Computed values

With r2SCAN+rVV10, we obtain for a free-standing (0001) film of 8 cation layers cut from α (corundum, R-3c) Al2O3 (indexed on a 4.8 × 4.8 × 13.0 Å cell, with 1 NH3 taken up on each face per 20 Å² cell) (remark: not checked against measurements) a surface stress along the cell's 4.75 Å edge (positive if tensile) of -3.89 N/m, a surface stress perpendicular to the cell's 4.75 Å edge (positive if tensile) of -3.12 N/m and a magnitude of the shear surface stress along the cell's 4.75 Å edge of 0.18 N/m.
With RPBE//rev-vdW-DF2, we obtain for BBB(ads) → B2(ads) + B(ads) on Si-terminated PtSi(011) (axes b < a < c) (remark: not checked against measurements) a reaction energy (each species adsorbed separately) of 0.83 eV.
With PBE0-D3(BJ)//ωB97X-D3(BJ), we obtain for the gas-phase dissociative ionization e⁻ + YH(OMe)2 → YH(OMe)⁺ + OCH3 + 2 e⁻ (remark: not checked against measurements) a thermochemical threshold energy at 0 K of 10.43 eV.
Calculations on the aqueous complexation of [Co(H2O)6]²⁺ by C3H10N2 yielding [Co(C3H10N2)(H2O)4]²⁺ + 2 H2O (ligand, in any protonation state: 1,3-diaminopropane) with ωB97M-V/SMD//B3LYP-D4 with 12 explicit outer waters (remark: this method missed its lab check; the method's mean absolute error on like measurements is 1.8 log units) yield a log10 of the binding constant at 25 °C of 9.1 and a standard Gibbs energy of reaction at 25 °C of -51.8 kJ/mol.
With harmonic transition-state theory on rev-vdW-DF2, we obtain for the reaction CCHNC* → CHC* + CN* on Ni(111) (remark: this method missed its lab check on barriers) a log10 of the forward rate constant in s⁻¹ (200 °C) of 2.2, a log10 of the forward rate constant in s⁻¹ (300 °C) of 4.2, a log10 of the forward rate constant in s⁻¹ (400 °C) of 5.7 and a log10 of the backward rate constant in s⁻¹ (300 °C, per site at unit coverages) of 2.8.
Calculations on the transition state in the aqueous cleavage of the Ge-H bond of GeH(GeH3)2-H (a cluster model of germanium) by water (6 further explicit waters, in pure water, direct path with no adduct; at this point: Ge-O forms, Ge-H breaks and H transfer) with B3LYP-D4/C-PCM yield a Ge-H distance (bond to the leaving group) of 2.134 Å, a magnitude of the imaginary frequency of 397 cm-1, a Ge-O distance (forming bond) of 2.091 Å and an angle between the forming bond and the bond to the leaving group of 171 degrees.
Calculations on Cu on Ti's site in tetragonal SrTiO3 (space group I4/mcm) (charge -2, spin 1/2, about C1 symmetry, nucleus: O with 1 Ti at 1.86 Å, 1 Cu at 1.98 Å and 4 Sr at 2.69 to 2.78 Å, 1.98 Å from the atom with the most spin, mean of 2 alike) with r2SCAN on HSE06 geometries (remark: some of the distortion may be the host's own; in a test radical the isotropic part was over 25% off the all-electron value) yield an isotropic ¹⁷O hyperfine coupling a of -55.1 MHz and an axial ¹⁷O hyperfine coupling b (A∥ = a + 2b) of -13.4 MHz.
Calculations on Si-terminated fluorite CoSi2(111) joined to a like-terminated fluorite CoSi2(111) slab through 3.3 × 10¹⁴ atoms cm⁻² of carbon (lower layer first, close-packed directions parallel, aligned electrodes) with PBEsol + Landauer transport (remark: the same calculation in r2SCAN missed its lab check on sharp joins of pure metals; an idealized interface; a lower structure may exist) yield a specific resistance of 1.16 fΩ m², a mean electron reflection probability of 49.3 % and a Landauer conductance per area of 0.4238 ×10¹⁵ S/m².
Calculations on adsorbed Au cluster of size n = 5 on Ti(0001) (before reaction with the surface) with RPBE (remark: the same calculation in r2SCAN+rVV10 missed its lab check; the slab's magnetism may be an artefact) yield an energy of the heaped or upright form less the flat-lying form of 1.45 eV.
Calculations on O-doped wurtzite AlN with O on 6.25% of anion sites and charge-compensating vacancies on 2.08% of cation sites ((0001) film, biaxial misfit strain -1%, Al47N45O3 computational cell) with r2SCAN+rVV10 (remark: this method missed its lab check) yield an optical permittivity perpendicular to c of 4.07 and an optical permittivity along c of 4.26.
Calculations on the gas-phase reaction SnH3(iBu) → SnH2 + isobutane with CCSD(T)//PBE0-D3(BJ) (remark: not checked against measurements) yield a reaction enthalpy at 298 K of 52.0 kJ/mol.
With DFT-HSE06, we obtain for an arsenic atom occupying a silicon lattice site (AsSi) in beta-trisilicon tetranitride (M_tot = 1 μ_B at q = -2, M_tot = 0 μ_B at q = -3) (remark: it has rearranged away from the named sites; one charge is never the lowest (negative U); such barriers missed their lab check, and real ones can be far lower) a classical capture barrier from the configuration-coordinate curves (electron capture at charge -2) of 0.01 eV and a Marcus capture barrier (electron capture at charge -2) of 0.01 eV.
With r2SCAN with semicore states, we obtain for an O atom (bonded to 1 Ga and 3 Zn at 1.84 to 2.07 Å) in amorphous In-Ga-Zn oxide (In:Ga:Zn = 1:1:2) (defect-free, quenched sample 3) (remark: such values missed their lab check; a learned potential made the glass; the sign means little, as η is near 1) a quadrupole coupling C_Q of ¹⁷O of 1.89 MHz.
With r2SCAN on HSE06 geometries, we obtain for an arsenic atom occupying a zinc lattice site (AsZn) in zinc monoxide (ZnO) (charge +2, spin 1/2, about C3v symmetry, nucleus: As with 4 O at 1.79 to 1.86 Å, part of the defect and with the most spin) (remark: this charge is never the stable one) a quadrupole coupling eQVzz/h of ⁷⁵As of -19.5 MHz and a net spin on the atom (in its Voronoi cell) of 0.206 electrons.
With ωB97M-V//r2SCAN+rVV10, we obtain for the reaction Ru(tmm)(CO)3 → Ru(tmm)(CO)2* + CO (Ru(tmm)(CO)3 = tricarbonyl(trimethylenemethane)ruthenium) at a full inhibitor layer of (3-aminopropyl)triethoxysilane (bound by APTES + H* → SiC7H18NO2* + C2H6O; 1.4 per nm²) on amorphous SiO2 with 4.1 OH per nm² (1.45 nm² cell) (remark: not checked against measurements; one patch of a glass that a learned potential made; other bonds change too; the slab has a lower form) a reaction energy (from the separated reactants to the adsorbed products) of 0.78 eV and a reaction energy (from the separated reactants to the separated products) of 0.91 eV.
Calculations on polar orthorhombic (Pca21) HfO2 with uncompensated vacancies on 3.12% of the O sites ((001) film at +2% biaxial strain, Hf32O62 cell, single domain, axis 1 the long one and 3 along the polarization as counted from fluorite) with r2SCAN+rVV10 (remark: not checked against measurements) yield a piezoelectric constant e33 of -2.23 C/m², a piezoelectric constant e31 of -2.49 C/m², a piezoelectric constant e32 of -1.67 C/m², a piezoelectric constant e15 of -0.46 C/m² and a piezoelectric constant e24 of 0.48 C/m².
Calculations on adsorbed atomic O on the (0001) surface of Ru (space group P63/mmc) (unreconstructed, with the A step (close-packed, with a square microfacet), on the vicinal (01-19) surface with terraces 10.5 Å wide on average, between A and B steps in turn, one O per 8.1 Å of step, with O at the step, bonded to 1 Ru of the step's edge) with DFT-PBEsol (remark: not checked against measurements; on a coarse k-mesh; may be a saddle) yield an energy above its best site at the step of 0.81 eV.
Calculations on Ag on Si's site in GeSi3 (space group P-4m2) (an ordered alloy, on the 2g site with 2 Si + 2 Ge neighbours at a mean 2.38 Å, with the pure elements as reservoirs) with r2SCAN with HSE06 band edges (remark: not checked against measurements) yield a formation energy with Fermi level in mid gap of 2.65 eV and a most stable charge with Fermi level in mid gap of 0.00 e.
Calculations on a Zn atom (bonded to 5 O; 2.42 Å from the defect) at interstitial H (charge +1; as a hydroxyl; nearest metals Zn at 2.3 Å, Ga at 2.4 Å, Zn at 2.4 Å, In at 2.6 Å and Zn at 2.7 Å) in a-InGaZnO4 obtained at a quenching rate of 3 K ps⁻¹ with DFT-r2SCAN (remark: such values missed their lab check; a learned potential made the glass) yield a quadrupole coupling C_Q of ⁶⁷Zn of -28.0 MHz and a field-gradient asymmetry η of 0.24.
Calculations on a neutral Mn atom interacting with a neutral La atom in vacuum (spin treatment: unrestricted, state: lowest found) with scalar-relativistic MP2 (remark: less sure, as one determinant describes the pair poorly; unlike r2SCAN's) yield a net number of unpaired spins (1.8 Å apart) of 0.00 and a net number of unpaired spins (2 Å apart) of 0.00.
Calculations on the process HF + GeH2(OH)(SiH3) → H2O + GeH2F(SiH3) in the aqueous phase (1 M in pure H2O, no dissociation, no explicit solvent waters) with PBE0-D3(BJ)/SMD//B3LYP-D4 (remark: checked against only a few measurements; the continuum hydrates HF too weakly) yield a Gibbs energy of reaction at 25 °C of -29.1 kJ/mol.
With r2SCAN+rVV10 with HSE06 band edges, we obtain for a zinc atom occupying a germanium lattice site (ZnGe) in α-germanium(II) selenide (remark: a charge may not be stable) a transition level above valence band (0/-2) of 1.16 eV and a transition level below conduction band (0/-2) of 0.20 eV.
With r2SCAN+rVV10//PBE0-D3(BJ), we obtain for the gas-phase reaction Hf(CH3)2Cp2 → HfCp2 + C2H6 (remark: not checked against measurements; a ground state's spin is unsure) a reaction enthalpy at 298 K of 215.2 kJ/mol.
Calculations on Pd on Si's site in diamond cubic Si (space group Fd-3m) (charge -1, spin 1/2, about C1 symmetry, nucleus: Si with 4 Si at 2.35 to 2.38 Å, 3.67 Å from the atom with the most spin, mean of 2 alike) with DFT-HSE06 (remark: not the lowest state that a search found; the ground state is unsure; rough, as it's sensitive to the k-mesh; the isotropic part lacks core polarization) yield an isotropic ²⁹Si hyperfine coupling a of -21.4 MHz and an axial ²⁹Si hyperfine coupling b (A∥ = a + 2b) of -2.42 MHz.
With DFT-HSE06, we obtain for hafnium lead carbide MAX phase (remark: not checked against measurements) a product ρλ of resistivity and mean free path (constant mean free path, along a) of 9.98 ×10⁻¹⁶ Ω m², a product ρλ of resistivity and mean free path (constant mean free path, along c) of 38.7 ×10⁻¹⁶ Ω m² and a product ρλ of resistivity and mean free path (constant mean free path, averaged over directions) of 13.3 ×10⁻¹⁶ Ω m².
With r2SCAN+rVV10, we obtain for lone silver atom on a free-standing one-layer 1T-SnS2 membrane with one missing S atom in the top face (remark: not checked against measurements) a barrier to pass through the sheet from where it lands (from above) of 1.35 eV and a barrier to pass through the sheet from where it lands (from below) of 1.32 eV.
With ωB97X-D3(BJ), we obtain for gaseous Co(allyl)(CO)2 (name: (allyl)dicarbonylcobalt) a zero-point energy of 2.402 eV.
With r2SCAN + SOC, we obtain for ZrNi2Si2 (space group #139) (remark: not checked against measurements) a ballistic conductance per area (across the (001) plane) of 0.904 ×10¹⁵ S/m², a ballistic conductance per area (across the (100) plane) of 0.699 ×10¹⁵ S/m², a ballistic conductance per area (across the (110) plane) of 0.671 ×10¹⁵ S/m², a ballistic conductance per area (across the (101) plane) of 0.747 ×10¹⁵ S/m², a ballistic conductance per area (across the (111) plane) of 0.682 ×10¹⁵ S/m² and a ballistic conductance per area (mean over all planes) of 0.773 ×10¹⁵ S/m².
Calculations on the carbon-germanium pair (CN–GeAl) in aluminium nitride (AlN) (lowest-energy configuration for each charge state) with DFT-r2SCAN (remark: not checked against measurements) yield a lowest principal value of the elastic dipole (positive if it expands the crystal) (charge +1, Fermi level at the valence band top) of 3.1 eV, a middle principal value of the elastic dipole (positive if it expands the crystal) (charge +1, Fermi level at the valence band top) of 4.2 eV and a highest principal value of the elastic dipole (positive if it expands the crystal) (charge +1, Fermi level at the valence band top) of 9.3 eV.
Calculations on PtPb3Bi (space group #136) (r²SCAN geometry) with LAK (remark: without dispersion, so weakly bound layers or chains may lie too far apart) yield a mean Fermi velocity of 6.75 ×10⁵ m/s.
Calculations on the etch step (*Si)2(*SiF)GeF + HF(g) → (*Si)2GeF2 + *SiHF (HF breaking the Ge-Si dimer bond) on Si0.5Ge0.5(100)-(2×1), with one F on each dimer atom (at a site where one Ge atom starts bonded to F at 1.74, Si at 2.40, Si at 2.41, Si at 2.46 Å, 1.22 nm² cell) with transition-state theory on HSE06-D3(BJ)//r2SCAN+rVV10 (remark: r2SCAN+rVV10 missed its lab check on barriers; one random arrangement of the alloy) yield a log10 of the rate of crossing the barrier in s⁻¹ (from the gas at 1 Torr, per free site, 25 °C) of -17.9, a log10 of the rate of crossing the barrier in s⁻¹ (from the gas at 1 Torr, per free site, 250 °C) of -8.9, a log10 of the rate of crossing the barrier in s⁻¹ (from the gas at 1 Torr, per free site, 600 °C) of -4.0, a log10 of the rate constant of crossing the barrier in s⁻¹ (from the adsorbed state, 25 °C) of -12.6, a log10 of the rate constant of crossing the barrier in s⁻¹ (from the adsorbed state, 250 °C) of -1.6 and a log10 of the rate constant of crossing the barrier in s⁻¹ (from the adsorbed state, 600 °C) of 4.2.
With DFT-r2SCAN, we obtain for the fcc Cu(111) / Pd3Si-terminated Fe2P-type Pd2Si(0001) junction (written bottom/top, 7:1 surface unit cells matched, mismatch strain up to 1.7%, each crystal twisted by 10° from the previous one (close-packed rows)) (remark: an idealized interface) a net Bader charge per area of the lower Cu of 0.4 e/nm² and a net Bader charge per area of the upper Pd2Si of -0.4 e/nm².